{"compound": "reaction Ti(N(CH3)2)Cl* → TiCl* + N(CH3)2* on N/Ti-terminated TiN(100)", "method": "rev-vdW-DF2", "remark": "an earlier saddle may be higher", "stretched Ti-C bond length in the TS geometry (bond breaking) [angstrom]": 3.43, "ν‡ (magnitude of the imaginary frequency, fixed slab) [1/cm]": 33, "q_Bader(ads) at the TS [e]": -0.30, "zero-point energy correction to the forward activation energy [eV]": -0.07}